Formula  System  Theory  Remark  Thermodynamic charge-state transition energy (+2/+1) measured from the valence band top of 4H-SiC [eV]
an O vacancy near the interface of SiO2 on 4H-SiC(1-100)  3.2 Å into the amorphous SiO2 from interface 2, at a site bonded to 2 Si  HISS  one site in one model; a metastable level in HSE06; not converged with the cell's size; the same calculation in HSE06 missed its lab check  1.04